DFT results

| Formula | Symmetry | System | Theory | Calculated bandgap [eV] | lab value |
|---|---|---|---|---|---|
| CaMgAsI | Pmm2 | - | HSE06@PBE | 1.8 | - |
| In2AlGaP4 | P-4m2 | 1 + 1 superlattice | HSE06@PBE | 2.2 | Al0.25Ga0.25In0.5P (alloy, F-43m): band gap 2.25 eV (disordered alloy, at direct-indirect crossover composition) |